Calculations on MnRu6Si5 (space group Cmmm) with DFT-r2SCAN yield an E_form of -0.63 eV per atom.

With DFT-r2SCAN, we obtain for FeNi8Pt2 (space group No. 12) an E_form of -0.09 eV per atom.

With r2SCAN+rVV10, we obtain for Ba3Al2Sb4 (space group No. 12) an E_form of -0.91 eV per atom.

Calculations on TbMo2SbO9 (space group No. 15) with DFT-r2SCAN yield an E_form of -2.40 eV per atom.